We ran DFT (PBEsol) on Co diffusion along the coincidence interface of Cu(111) with N-terminated wurtzite AlN(000-1) (matched at 13:9 surface cells, rotated by 13.9°, AlN strained by -2.2% and -2.2%) (remark: the same calculation in r2SCAN missed its lab check; an idealized interface; may depend on the cell's width; the cell's two interfaces act on each other across the thin layer) and found that its E_m of the Co interstitial/interstitialcy along [-101] is 0.83 eV and its E_m of the Co interstitial/interstitialcy along [1-21] is 0.83 eV. We ran HISS on interstitial H near the interface of nitrided SiO2 on Si(110) (9.4 Å into the Si from interface 1, bonded to 2 Si at charge +1, bonded to 1 Si at charge -1) (remark: one site in one model; a metastable level in HSE06; the same calculation in HSE06 missed its lab check) and found that its thermodynamic charge-state transition energy (+1/0) from the top of the silicon valence band is 1.18 eV. We ran rev-vdW-DF2 on an ordered monolayer of C6H6O (R-OH → RO* + H*, R = phenyl, H* on a surface anion) on bare tetragonal SrTiO3(001), SrO-ended (2.2 molecules per nm², 2 per cell) (remark: this kind of calculation missed its lab check) and found that its monolayer height, measured from the uncoated surface's highest atom to the molecules' highest atom with H omitted is 3.8 Å. When the pre-reaction adduct of Ta(N(CH3)2)5 and N2H4 on the gas-phase protolysis path yielding Ta(N(CH3)2)4(NH2NH) + HN(CH3)2 (2S+1 = 1) is calculated with PW6B95-D3(BJ)//ωB97X-D3(BJ) (remark: not checked against measurements), the enthalpy relative to the separated reactants at 298 K is -52.7 kJ/mol. We ran rev-vdW-DF2 on SiF3CH3* → CH3* + SiF3* on the Si-terminated HfSi(210) surface (b < c < a) and found that its C-Si bond length in the transition state (breaking bond) is 2.23 Å, its absolute value of the transition-state imaginary frequency, frozen slab is 146 cm-1, its net Bader charge on the adsorbate in the activated complex is -0.99 e and its E_ZPE(TS) − E_ZPE(IS) is -0.07 eV. We ran optB88-vdW//rev-vdW-DF2 on the reaction AlH3(N(CH3)3)* → AlH3* + N(CH3)3* on Mo(110) precovered with 2.3 (Cp) per nm² (simulation cell of 1.75 nm² in the surface plane) (remark: the same calculation in rev-vdW-DF2 missed its lab check on clean surfaces' barriers) and found that its TS energy vs. gas-phase reactant is -2.29 eV. We ran r2SCAN+rVV10 on the band of the Al-O stretch of OH bonded to Al and In (mixed with the Al-O stretch of OH bonded to Al and Zn; one mode per cell) at the reacting site after the step O-AlCl2* + H2O → O-AlCl(OH)* + HCl (earlier: AlCl3 monomer binds at O-H and loses Cl as HCl) on InGaZnO4 (amorphous, surface OH: 6.9 nm⁻²) (lateral cell size 1.2 nm²) (remark: one small patch, and a learned potential made the glass; the product may have lower forms) and found that its mean bond length ⟨r⟩ of the stretching bonds is 1.799 Å. When the oxygen-vacancy–chlorine complex near the interface of o-HfO2(100) grown on a-SiO2 (within orthorhombic-phase HfO2 at a distance of 0.3 Å from interface 1) is calculated with HISS (remark: one site in one model; a metastable level in HSE06; the passivant doesn't stay bonded at the defect; includes a wider rearrangement of the stack; its depth differs with its charge; the same calculation in HSE06 missed its lab check), the CTL (+3/+2) relative to the o-HfO2 VBM is 3.01 eV. When an O atom (neighbours Ga at 1.87 Å (which has 4 O), Ga at 1.91 Å (4 O), In at 2.33 Å (6 O), In at 2.37 Å (7 O); 3.96 Å from the defect) at an O vacancy (charge 0; the missing O was bonded to 3 In and 1 Ga; nearest metals In at 2.0 Å, In at 2.1 Å, In at 2.1 Å, Ga at 2.3 Å and Ga at 4.0 Å) in amorphous In-Ga oxide (In:Ga = 2:1) (1 eV broadening, energy scale calibrated to ZnO's measured peak) is calculated with r2SCAN with half a core hole (remark: not checked against measurements; a learned potential made the glass; it may ionize in a larger cell), the oxygen K-edge photoabsorption cross section at peak 1 of 4 is 1.08 Mb, the σ_abs at O K-edge peak 2 of 4 is 1.17 Mb, the maximum cross-section of the 3rd of 4 peaks in the O K-edge absorption spectrum is 0.67 Mb and the absolute height of the 4th of 4 oxygen K-edge XAS peaks is 0.53 Mb. We ran DFT (r2SCAN) on the (Si_Al–C_Al) defect complex in α-alumina (space group R-3c, no. 167) (charge -1, C1 symmetry, local vibrational mode: the 5th highest of 5, mostly of atoms other than the defect's C and Si) (remark: its lab check passed, but had no case like this; may lie within the host's longitudinal optical band) and found that its wave number within the harmonic approximation is 911 cm-1, its harmonic frequency with ¹³C substituted for ¹²C at the defect C atom is 910 cm-1 and its harmonic vibrational frequency with silicon-30 substituted for the defect's silicon-28 atom is 910 cm-1. We ran LAK on r2SCAN geometries on ZnTe (F-43m) with a substitutional antimony concentration of 1.1×10²¹ cm⁻³ (6.25% of the tellurium sublattice) (neutral dopants in a periodic supercell, lattice constants fixed at the undoped r2SCAN+rVV10 values, without SOC) (remark: not checked against measurements) and found that its E_V − E_F (undoped host with the same number of holes in jellium) is 0.251 eV. When α-cristobalite SiO2(101) with 4.9 Si-H per nm² and adsorbed OH (coverage 0.61 per nm², reacted: its O on 1 Si, H came loose from the slab, and in the surface 1 Si-H bond opened) is calculated with r2SCAN+rVV10 (remark: not checked against measurements; other products may be lower), the reactive adsorption energy E_ads vs. gas-phase adsorbate (more negative = stronger binding) is -1.78 eV. We ran HISS on In on the As site near the interface of HfO2 on In-terminated InAs(001) (1.1 Å into the InAs from interface 2, the lower cation-terminated (001) face of InAs against HfO2, at a site bonded to 4 In) (remark: one site in one model; a metastable level in HSE06; includes a wider rearrangement of the stack; its depth differs with its charge; the same calculation in HSE06 missed its lab check) and found that its trap energy E_T − E_V for the +1/0 transition, with respect to the InAs valence band is 0.34 eV. When a Zn atom (bonded to 4 O at 1.94 to 2.03 Å) (the 3rd highest in coupling of 3 such) in amorphous In-Zn-O with In:Zn = 1:5 (quenched sample no. 6, free of defects) is calculated with LAK on r2SCAN geometries (remark: such values missed their lab check; a learned potential made the glass), the ⁶⁷Zn NMR quadrupolar coupling parameter C_Q is 12.7 MHz. When antipolar o-HfO2 (Pbca) with 6.25% Ca cation substitution compensated by 3.12% vacancies on the O sublattice (epitaxially strained to the (111) plane of the polar phase at -2% biaxial strain, in its own lowest-energy orientation, single Hf30Ca2O62 SQS) is calculated with r2SCAN+rVV10, the effective coordination number of Ca is 6.1, the mean bond distance of Ca to its bonded neighbours is 2.316 Å, the effective coordination number of Hf is 6.6, the mean bond distance of Hf to its bonded neighbours is 2.113 Å, the effective coordination number of O is 3.4 and the mean bond distance of O to its bonded neighbours is 2.117 Å. We ran rev-vdW-DF2 on solid Cu(hfac)2(C5H6N2) (C5H6N2 has SMILES Cc1ccncn1) (molecular crystal, space group I41/a, 8 formula units per primitive cell) and found that its volumetric mass density is 1.948 g/cm3, its lattice constant a is 18.754 Å and its lattice constant c is 22.177 Å. When the reaction IrCl3* → IrCl2* + Cl* on Ir(111) precovered with 7.8 Si per nm² (1.03 nm² cell) is calculated with harmonic transition-state theory on rev-vdW-DF2 (remark: this method missed its lab check on clean surfaces' barriers; the surface itself rearranges; a pose with a barely broken bond is lower; an adsorbed state may be short-lived; it may split as it lands; may be too fast, as any rise to the separated fragments isn't counted), the log10 k_f(200 °C) in s⁻¹ is 11.3, the log10 k_f(300 °C) in s⁻¹ is 11.6 and the log10 k_f(400 °C) in s⁻¹ is 11.8. We ran hybrid DFT (HSE06) on the (W_Hf–Sn_Hf) defect complex in m-hafnium oxide (most favourable atomic arrangement for each defect charge) (remark: the supercell may bias an open shell's anisotropy; not checked against measurements) and found that its slope of the defect formation energy versus biaxial strain in the (001) plane (tensile positive) for charge state 0 is 71 meV/% and its strain derivative of the defect formation energy under uniaxial tension along [100], charge state 0 is 9 meV/%. We ran r2SCAN+rVV10 with HSE06 band edges on an Ag_Bi center in rhombohedral bismuth telluride (using elemental reference phases for the atomic chemical potentials) (remark: not checked against measurements) and found that its E_form (E_F at midgap) is 0.93 eV and its stable charge state q at midgap E_F is -2 e. When a free-standing 0.51 nm thick (10-10) film of titanium (space group P6_3/mmc, no. 194) (conduction along [1-210] at 300 K, 4 layers of atoms, each face ending in Ti and cut 0.85 Å above the layer beneath) is calculated with RPBE on rescaled r2SCAN geometries (remark: not checked against measurements; a lower magnetic state may have been missed; functionals differ widely on its moments), the ballistic-limit G/W (chemical potential shift Δμ = -0.2 eV) is 6.57 G₀/nm, the ballistic-limit G/W (chemical potential shift Δμ = -0.1 eV) is 6.79 G₀/nm, the ballistic-limit G/W (chemical potential shift Δμ = +0.1 eV) is 6.66 G₀/nm and the ballistic-limit G/W (chemical potential shift Δμ = +0.2 eV) is 6.55 G₀/nm. We ran r2SCAN+rVV10 on the reaction PH2* → PH* + H* (decomposition of an adsorbed fragment; the group's H moves to a surface Ge atom that is two bonds from its site, and its P atom bonds to a surface Ge atom that is two bonds from its site) at the two atoms of one dimer (Ge-PH2 and Ge-H) on otherwise bare Ge(001)-(2×1) strained −3.0% in plane (2.41 nm² slab cell) (remark: this method missed its lab check on barriers; may be too high, as neighbouring dimers tilt alike at a saddle) and found that its activation energy is 1.33 eV and its reverse activation energy is 0.93 eV. When the nonpolar orthorhombic Pbcn polymorph of Hf0.75Zr0.25O2 at an Ga cation fraction of 12.5% and a compensating O-vacancy site fraction of 3.12% (0 GPa, Hf21Zr7Ga4O62 quasirandom supercell, single configuration) is calculated with r2SCAN+rVV10 (remark: not checked against measurements), the pseudocubic lattice parameter, shortest axis is 4.933 Å, the middle pseudocubic lattice parameter is 5.162 Å and the longest edge of the pseudocubic cell is 5.598 Å. When the reaction Ru(CH2CHCHCH2)(PhEt)* → Ru(cyclo[C(CHCH3)CHCHCHCHCH])(CH2CHCHCH2)* + H* on Ru(0001) precovered with 10.1 H per nm² (1.59 nm² cell, PhEt: ethylbenzene) is calculated with harmonic transition-state theory on optB88-vdW//rev-vdW-DF2 (remark: the same calculation in rev-vdW-DF2 missed its lab check on clean surfaces' barriers; an adsorbate's ring lies on the surface, and has nearly left its metal; the search may have missed a lower arrangement of the layer; may be too fast, as any rise to the separated fragments isn't counted), the log10 k_f(200 °C) in s⁻¹ is 7.9, the log10 k_f(300 °C) in s⁻¹ is 8.7 and the log10 k_f(400 °C) in s⁻¹ is 9.3. We ran DFT (r2SCAN) on an O vacancy holding one H (charge +1) in amorphous phase of In-Ga-Zn-O with 1:3:2 cation stoichiometry (remark: not checked against measurements; a learned potential made the glass; without the cell's charged background, about 0.2 eV higher per unit of positive charge; with the core hole its sign may differ; some sites include a lasting rearrangement of the glass) and found that its O 1s core-level shift ΔE_B in the initial-state approximation, averaged over all O within 4 Å of the defect and referenced to those atoms without the defect (mean value for 24 sites) is 0.12 eV, its initial-state O 1s binding energy shift (averaged over O atoms within 4 Å of the defect, relative to the same atoms in the defect-free structure, minimum of 24 sites) is -0.18 eV and its defect-induced change in the average initial-state 1s binding energy of the same oxygen atoms within 4 Å of the defect (maximum across 24 sites) is 0.30 eV. When gaseous Co(CO)(NO)(PMe3)⁺ (doublet, cation of: carbonyl(nitrosyl)(trimethylphosphine)cobalt) is calculated with ωB97X-D3(BJ), the Hirshfeld charge on Co is 0.22 e, the Hirshfeld partial charge on the carbonyl (CO) ligand is 0.17 e, the Hirshfeld charge on the nitrosyl ligand is 0.14 e, the Hirshfeld charge on the trimethylphosphine ligand is 0.47 e, the integrated spin density on the Co atom (Hirshfeld partitioning) is 1.78 and the Hirshfeld ρ_s(CO ligand) is 0.01. We ran G0W0@ωB97X-D3(BJ)//ωB97X-D3(BJ) on gaseous PO2Br (name: bromodioxophosphorus) and found that its binding energy of occupied level 7, counted from the highest, with levels of like energy grouped is 15.6 eV, its binding energy of occupied level 8, counted from the highest, with levels of like energy grouped is 16.2 eV and its binding energy of occupied level 9, counted from the highest, with levels of like energy grouped is 18.8 eV. We ran ωB97X-D3(BJ) on gaseous NbF4(NEtMe)⁺ (doublet, cation of: (ethylmethylamido)tetrafluoroniobium) (remark: the ion is at best metastable) and found that its shortest center-to-ligand Nb-F distance is 1.807 Å, its max. central atom-ligand distance d(Nb-F) is 1.847 Å, its Nb-N internuclear distance is 2.153 Å, its smallest F–Nb–F bond angle is 95 deg, its largest F–Nb–F bond angle is 154 deg and its smallest fluorine–niobium–nitrogen angle is 78 deg. We ran hybrid DFT (HSE06) on the (Ga_Si–Cl_C) defect complex in 4H-silicon carbide (4H polytype, charge -1, spin 1/2, on the hexagonal site of C and the hexagonal site of Si, about C1 symmetry, nucleus: Cl with 2 Si at 2.15 to 2.45 Å and 1 Ga at 2.32 Å, part of the defect, 2.45 Å from the atom with the most spin) and found that its quadrupolar coupling constant C_Q of chlorine-35 is -17.8 MHz, its η_Q is 0.63, its spin-up minus spin-down electron count in the atom's Voronoi cell is 0.019 electrons, its atomic s spin population ρ_s (PAW sphere) is 0.002 electrons, its atomic p spin population ρ_p (PAW sphere) is 0.010 electrons and its integrated d spin density inside the atomic PAW sphere is 0.003 electrons. When the (N_i–Sn_Ga) defect complex in gallium nitride (most favourable atomic arrangement for each defect charge) is calculated with DFT (r2SCAN) (remark: the pair may not be bound; not checked against measurements), the (+/0) thermodynamic transition level above the valence band edge is 1.24 eV, the pressure dependence of the (+1/0) level above E_V, d(E_T − E_V)/dP is -18 meV/GPa and the pressure coefficient of E_C − ε(+1/0) is 53 meV/GPa. When Ta_Zr substitutional defect in amorphous Cu50Zr50 (avg. over sites) is calculated with DFT (r2SCAN) (remark: this method missed its lab check; a learned potential made the glass; only 1 site gave a value; sites were chosen for an easy hop of the host's atom), the activation energy of the vacancy hop relative to that of Zr itself (difference in barriers minus vacancy binding) is 0.77 eV. We ran RPBE at r2SCAN's lattice on a C_i center in aluminum nitride (charge +1, Cs symmetry, local vibrational mode: the only one, mainly a stretch of N-C) and found that its wave number within the harmonic approximation is 1713 cm-1. We ran DFT (r2SCAN) on vacancy-compensated Si-doped Al0.75Sc0.25N in the layered hexagonal phase, kept flat, with 6.25% Si and 2.08% vacancies per cation site (wz (0001) in-plane lattice, ε_∥ = +1%, 1 SQS, Al32Sc12Si3N48) (remark: not checked against measurements) and found that its a-axis length is 3.248 Å and its cell length c is 4.458 Å.